Calculations on Li3NiO3 [Pnnm] with r²SCAN+U (remark: the magnetic order is undecided) yield a magnetic moment per atom of 0.14 μ_B/atom.

Calculations on PtSe [P42/mmc] with HSE06 yield a magnetic moment per atom of 0.00 μ_B/atom.

With HSE06, we obtain for NiGe(BO3)2 [R-3] a magnetic moment per atom of 0.20 μ_B/atom.

With r2SCAN, we obtain for Ni3Rh13 [Amm2] a magnetic moment per atom of 0.00 μ_B/atom.

Calculations on MgGaF<sub>5</sub> [#15] with r2SCAN yield a magnetic moment per atom of 0.00 μ_B/atom.

Calculations on CaAs<sub>3</sub> [#2] with r²SCAN+rVV10 yield a magnetic moment per atom of 0.00 μ_B/atom.

Calculations on Pd<sub>3</sub>Te<sub>4</sub> [#12] with optB86b-vdW yield a magnetic moment per atom of 0.00 μ_B/atom.

Calculations on RbNaCdO2 [C2/c] with r2SCAN yield a magnetic moment per atom of 0.00 μ_B/atom.

With r2SCAN, we obtain for ScO2H [R-3m] a magnetic moment per atom of 0.00 μ_B/atom.

With r2SCAN, we obtain for Mg2MnFe3 [R-3m] a magnetic moment per atom of 0.00 μ_B/atom.

With r2SCAN, we obtain for Fe<sub>3</sub>Ir<sub>4</sub> [#139] (remark: the magnetic order is undecided) a magnetic moment per atom of 0.40 μ_B/atom.

With r²SCAN+rVV10, we obtain for Dy<sub>3</sub>GaS<sub>6</sub> [#36] (remark: 4f moments left out) a magnetic moment per atom of 0.00 μ_B/atom.

Calculations on KCu<sub>4</sub>Sb<sub>2</sub> [#166] with r2SCAN yield a magnetic moment per atom of 0.00 μ_B/atom.

With r2SCAN, we obtain for L12 TiRh<sub>3</sub> a magnetic moment per atom of 0.00 μ_B/atom.

Calculations on CuMg<sub>2</sub>InSe<sub>4</sub> [#8] with r2SCAN yield a magnetic moment per atom of 0.00 μ_B/atom.

Calculations on Mg<sub>2</sub>HgZnS<sub>4</sub> [#121] with r²SCAN+rVV10 yield a magnetic moment per atom of 0.00 μ_B/atom.